Computed values

- the reaction Ru(hfac)2(CO)2(g) + 6 N2O(g) → Ru(s) + 5 CF2O(g) + 7 CO(g) + 6 N2(g) + 2 HF(g), hfac: hexafluoroacetylacetonate: ωB97M-V with measured sublimation enthalpies (remark: this method missed its lab check) change in enthalpy on reaction, ΔH, at 298 K -13.79 eV
- reaction Ni(iPr-amd)2(g) + Al(CH3CH(CH2)CH3)3(g) → NiAl(s) + HiPr-amd(g) + 2 CH3C(CH2)CH3(g) + CH3CHCH2(g) + 2 CH3CCH(g) + CH3CN(g) + HCN(g) + 9/2 H2(g), HiPr-amd: N,N'-diisopropylacetamidine, iPr-amd: N,N'-diisopropylacetamidinate: ωB97M(2) with measured sublimation enthalpies and rev-vdW-DF2's formation energy of the solid (remark: the same calculation in ωB97M-V missed its lab check) change in enthalpy on reaction, ΔH, at 298 K 7.25 eV
- reaction Ti(N(CH3)2)2Cl2(g) + 4 SiH4(g) → TiSi2(s) + 2 CH3NCH2(g) + 2 SiH3Cl(g) + 6 H2(g): ωB97M(2) with measured sublimation enthalpies and rev-vdW-DF2's formation energy of the solid (remark: the same calculation in ωB97M-V missed its lab check) change in enthalpy on reaction, ΔH, at 298 K 1.94 eV
- reaction RhCp(CO)2(g) + 11/8 O2(g) → Rh(s) + 3/4 CpH(g) + 5/4 CO2(g) + 2 CO(g) + 1/4 H2O(g): ωB97M-V with measured sublimation enthalpies (remark: this method missed its lab check) change in enthalpy on reaction, ΔH, at 298 K -5.66 eV